First-principles data

Task: estimate the ωB97M-V without VV10//ωB97X-D3(BJ) result for gaseous InHMe (name: hydrido(methyl)indium).
Answer: dipole moment 0.66 D

Q: What does PBE0-D3(BJ) give for gaseous BBr3(OH2)?
A: The dipole moment is 4.39 D, the HOMO energy is -7.67 eV, the calculated HOMO-LUMO gap is 6.51 eV, the zero-point energy is 83.8 kJ/mol, the standard entropy at 298 K is 381 J/(mol K) and the harmonic wavenumber of the strongest infrared band is 823 cm-1.

Q: What does ωB97M-V without VV10//ωB97X-D3(BJ) give for gaseous ZrF4(NHMe2) (name: (dimethylamine)tetrafluorozirconium)?
A: The dipole moment is 5.56 D.

Q: What does ωB97M-V without VV10//ωB97X-D3(BJ) give for gaseous WCl2(OH) (name: dichloro(hydroxo)tungsten)?
A: The dipole moment is 2.05 D.